First-principles data

At the HSE06 level, tetragonal TiTa2NbC4 (P4/mmm) shows a computed VBM–CBM gap of 0.0 eV.
According to HSE06, CaGaAsO (P63mc) has a computed VBM–CBM gap of 2.4 eV.
At the HSE06 level, monoclinic Pd4Au3In2 (C2/m) shows a computed VBM–CBM gap of 0.0 eV.
According to HSE06, cubic SrLaCoH6(110) (F-43m) (7.7 Å film) has a computed VBM–CBM gap of 0.0 eV.
According to HSE12, an isolated sheet of monoclinic TaSn2SSe5 (Cm) (1 layer) has a computed VBM–CBM gap of 0.0 eV.
At the vdW-DF2 level, orthorhombic Al5PAsSb3(010) (Imm2) (8.4 Å film) shows a computed VBM–CBM gap of 0.9 eV.
At the LDA level, the (010) surface of Y3Cu4Zn2 (C2/m) (6.4 Å film) shows a computed VBM–CBM gap of 0.0 eV.
At the sX-LDA level, orthorhombic Mg2NbAs3 (Cmc2_1) shows a computed VBM–CBM gap of 0.0 eV.
According to r²SCAN, orthorhombic Y5ScGa2O2 (Amm2) has a computed VBM–CBM gap of 0.0 eV.
At the HSE06 level, a (001)-oriented film of Ni4Au2Sn7 (about 8 Å thick (on the ordered crystal's own axes), with Pb for the outermost Sn) shows a computed VBM–CBM gap of 0.0 eV.
At the LDA level, the (110) surface of BaY2Ag3 (P4/mmm) (10.5 Å film) shows a computed VBM–CBM gap of 0.0 eV.
According to HSE06, hexagonal Nb4B2SnS(11-20) (P-6m2) (8.2 Å film) has a computed VBM–CBM gap of 0.0 eV.